ordered Sc0.5In0.5N (space group R3m) (uniaxially strained by -0.75% along [0001]) was studied in vdW-DF-cx, where its strain-induced change in total energy equals 0.433 meV per atom and its stress along the uniaxial loading direction (positive for tension) equals -1.235 GPa.

CaGe3S4 (space group Pm) (+2.4% biaxial strain in the (010) plane, other dimensions held) was studied in LDA (remark: doubtful: the cells may differ in a second way, such as a distortion that only some of them made, so their differences needn't come from the stated change), where its strain-induced change in total energy equals 1.887 meV per atom.